Computed values

PET-OMat-S (machine-learned potential) run on sodium barium iridium hydride (NaBaIrH6) in F-43m, neutral barium vacancy (V_Ba), 72-atom cell, μi = μi(pure element) finished: E_f = 3.43 eV
r2SCAN+SOC run on ZrGe (zirconium monogermanide) in Cmcm (remark: doubtful: it includes the strain energy of another functional's geometry) finished: E_form = -0.87 eV/atom
DFT-LDA run on TeSeO4 in Pmc21 (remark: doubtful: it includes the strain energy of another functional's geometry) finished: mixing energy relative to SeO2 and TeO2 in the Pmc21 structure = -8.728 meV per atom
SG4 run on TiTaMoRu intermetallic in F-43m, neutral tantalum antisite on the titanium site (Ta_Ti), 32-atom cell, μi = μi(pure element) (remark: doubtful: it includes the strain energy of another functional's geometry) finished: E_f = 0.02 eV